{"compound": "CaAgZn2F8", "space_group": "I-4m2", "method": "DFT (r2SCAN)", "formation energy [eV atom⁻¹]": -2.57}
{"compound": "PtSe", "space_group": "P42/mmc, No. 131", "method": "DFT (r2SCAN)", "electric field gradient (EFG) Vzz at selenium nuclei [×10²¹ V/m²]": 6.35, "asymmetry parameter of the electric field gradient at Se": 0.00}
{"compound": "O8SnTi3", "space_group": "Immm, No. 71", "method": "DFT (r2SCAN)", "mean net atomic charge of Ti from Bader analysis [e]": 2.39, "mean net atomic charge of Sn from Bader analysis [e]": 2.63, "mean net atomic charge of O from Bader analysis [e]": -1.22}
{"compound": "tetragonal chromium monoboride", "method": "DFT (r2SCAN)", "Cr 3d partial density of states at the Fermi level per eV per Cr atom": 0.87, "B 2p partial density of states at the Fermi level per eV per B atom": 0.066}
{"compound": "CrCs2F6Na", "space_group": "R-3m, No. 166", "method": "r2SCAN+U", "5p-projected electron count per Cs site in the occupied bands": 5.9, "centroid of the occupied Cs 5p PDOS (E_VBM = 0) [eV]": -6.40, "3d-projected electron count per Cr site in the occupied bands": 3.9, "centroid of the occupied Cr 3d PDOS (E_VBM = 0) [eV]": -1.96, "2p-projected electron count per F site in the occupied bands": 5.7, "centroid of the occupied F 2p PDOS (E_VBM = 0) [eV]": -3.28}
{"compound": "CrCuO8P2", "space_group": "P21/m, No. 11", "method": "r2SCAN+U", "electron effective mass [mₑ]": 7.30}
{"compound": "C8H14O6", "space_group": "P21", "method": "r2SCAN+rVV10", "formation energy [eV atom⁻¹]": -0.49}
{"compound": "Au4BiSr", "space_group": "F-43m, No. 216", "method": "DFT (r2SCAN)", "atomic volume [Å^3/atom]": 22.1}